Crystal  Symmetry  Case  Theory  ⁶⁹Ga quadrupole coupling constant [MHz]  N↑ − N↓ in the atom's Voronoi cell [electrons]
wurtzite gallium(III) nitride  P6_3mc  complex formed by a substitutional Mn impurity at the Ga site and a substitutional Ge impurity at the Ga site, charge +1, spin 2, about C1 symmetry, nucleus: Ga with 4 N at 1.94 to 1.97 Å, 3.18 Å from the atom with the most spin  PBEsol on HSE06 geometries  8.28  0.013